Computed values

crystal  case  theory  shortest bond from adsorbate C to surface Ru [Å]  shortest bond from adsorbate N to surface Ru [Å]  maximum change in C–N bond length upon adsorption [Å]  largest change in C–C bond distance upon adsorption [Å]  maximum change in N–H bond length upon adsorption [Å]
imidazole adsorbed on bare Ru(0001)  molecular adsorbate, areal density 0.99 nm⁻²  r2SCAN+rVV10  2.16  2.14  0.088  0.065  0.010